Calculated properties

At the r²SCAN level, tetragonal Zn4Zr3 (I4/mmm) shows a first-neighbor distance r(Zn–Zn) of 2.62 angstrom and a minimum Zr–Zn interatomic distance of 2.92 angstrom.

According to r²SCAN, monoclinic AuTeO4 (C2/m) has an E_above_hull of 61 meV per atom, an atomisation energy per atom of 3.44 eV/atom, a density of 8.36 g/cm^3 and a formation enthalpy with spin-orbit coupling of -0.591 eV/atom.